r2SCAN+D3(BJ)-ATM gives γ-magnesium orthogermanate an εs of 7.9.

HSE06 gives SrS2 (I4/mcm) a computed smallest valence-to-conduction band gap at the same k-point of 2.970 eV.

PBEsol gives LaBiAl₂O₆ (lanthanum bismuth aluminum oxide) (No. 146) an εs of 48.6.

GFN1-xTB (tight binding) predicts that VTiCN (No. 160) (remark: without LO-TO splitting) has a highest phonon wavenumber at q = 0 (without LO–TO splitting) of 564 cm⁻¹.

r2SCANh+SOC predicts that LaTaO₄ (lanthanum tantalate) (No. 88) (under biaxial strain of +3.6% in the (001) plane) has a computed smallest valence-to-conduction band gap at the same k-point of 6.135 eV, an E_strained − E_unstrained of 26.77 meV atom⁻¹ and an average in-plane stress (tensile positive) of 7.819 GPa.

SG4 predicts that GaAlS₂Se (No. 8) has an εs of 9.5.

SCAN+rVV10 predicts that Sc₄S₃O₄ (No. 38) has a computed smallest valence-to-conduction band gap at the same k-point of 1.969 eV.

rev-vdW-DF2 gives chalcopyrite CuBS₂ an atomic volume of 14.2 Å³/atom.